First-principles data

1. BiP2O6F [P-1, No. 2]: r2SCAN+rVV10 formation energy ΔE_cp relative to the most competing phases 4 meV/atom, atomisation energy per atom 5.03 eV atom⁻¹
2. Pd8Si [C2/m, No. 12]: r2SCAN formation energy ΔE_cp relative to the most competing phases -2 meV/atom, density of states at the Fermi energy 0.72 per eV per atom
3. YZn4Ge2 [Pnma, No. 62]: r2SCAN formation energy ΔE_cp relative to the most competing phases 47 meV/atom, density of states at the Fermi energy 0.13 per eV per atom
4. ZnPdGa2Te5 [P3m1, No. 156]: r2SCAN+rVV10 formation energy ΔE_cp relative to the most competing phases 46 meV/atom, density of states at the Fermi energy 0.20 per eV per atom
5. Ir2VO7 [P2_1/c, No. 14]: r2SCAN+rVV10 formation energy ΔE_cp relative to the most competing phases 29 meV/atom, atomisation energy per atom 5.45 eV atom⁻¹, density of states at the Fermi energy 0.35 per eV per atom
6. Nb3InBi [P4/nmm]: r2SCAN+rVV10 formation energy ΔE_cp relative to the most competing phases 30 meV/atom, density of states at the Fermi energy 0.62 per eV per atom
7. Mg3BeO4 [Cm]: HSE06 formation energy ΔE_cp relative to the most competing phases 51 meV/atom
8. W3Ru3Cd [Cm, No. 8]: r2SCAN formation energy ΔE_cp relative to the most competing phases 76 meV/atom, atomisation energy per atom 6.22 eV atom⁻¹, density of states at the Fermi energy 0.69 per eV per atom